Cu3Zn2Ga in Pmma | r2SCAN, from the Fermi surface | average unscreened plasma frequency: 8.14 eV
La2Co3Al9 in Cmcm | r2SCAN, from the Fermi surface | average unscreened plasma frequency: 2.12 eV
Ba2PbSbO6 in R-3 | r2SCAN+rVV10, from the Fermi surface | average unscreened plasma frequency: 2.86 eV
InGeF6 in R-3 | r2SCAN+rVV10, from the Fermi surface | average unscreened plasma frequency: 0.83 eV
CsPt2SnGe in I4mm | PBEsol, from the Fermi surface | average unscreened plasma frequency: 3.29 eV
CaHf3S6 in R-3 | r2SCAN+rVV10, from the Fermi surface | average unscreened plasma frequency: 3.42 eV
Ta4Be2C5 in P-3m1 | r2SCAN, from the Fermi surface | average unscreened plasma frequency: 5.05 eV
LiTi8C7O2 in P-3m1 | r2SCAN, from the Fermi surface | average unscreened plasma frequency: 2.84 eV
rock-salt SiC in Fm-3m | r2SCAN, from the Fermi surface | average unscreened plasma frequency: 2.80 eV
Nb2O3F3 in R-3m | r2SCAN+rVV10, from the Fermi surface | average unscreened plasma frequency: 3.45 eV
TiTeSe in P3m1 | r2SCAN+rVV10, from the Fermi surface | average unscreened plasma frequency: 2.18 eV
Ta2Ge in Pnma | r2SCAN, from the Fermi surface | average unscreened plasma frequency: 3.27 eV